Computed values

Compound  Method  Remark  Adsorption energy relative to the free atom (negative = bound) [eV]
one Ru adatom on 0.25 ML Cl/Cu(111)  PBEsol  the same calculation in r2SCAN+rVV10 missed its lab check on metal adatoms; a lower site may have been missed; the adatom is metastable, as it's lower once it enters or rearranges the surface; the added element's arrangement is assumed  -5.131